Calculated properties

According to r2SCAN+rVV10, rhombohedral Al3Se (R-3m, no. 166) has a total magnetic moment per atom of 0.0 μB per atom.

At the DFT-r2SCAN level, a (1 0 1)-oriented surface of orthorhombic Li2TiTeO6 (Pnn2, no. 34) shows an E_surf of 0.9 J/m^2.

At the DFT-HSE06 level, CsNbB2O6 (Pmn21) shows a calculated direct gap E_g^dir of 5.33 eV, a ρ_calc of 3.83 g/cm^3 and a formation energy with respect to competing phases of -15 meV atom⁻¹.

According to DFT-r2SCAN, a (20-23)-oriented surface of hexagonal CrN2 (P6_3/mmc, no. 194) (spin-unpolarized) (remark: may be polar) has an E_surf of 2.8 J/m^2.

At the r2SCAN+rVV10 level, hexagonal LiIO4·3H2O (P6_3mc, no. 186) shows an enthalpy of formation of -0.9 eV per atom.

At the DFT-r2SCAN level, trigonal Sc3Sb2S (P-3m1, no. 164) shows a V/N of 23 A^3/atom.

At the DFT-r2SCAN level, a (1 0 1)-oriented surface of orthorhombic AgSn2Te3 (Immm, no. 71) shows a work function Φ of 4.7 eV.

At the DFT-r2SCAN level, cubic DyZn (Pm-3m, no. 221) shows a V/N of 22 A^3/atom.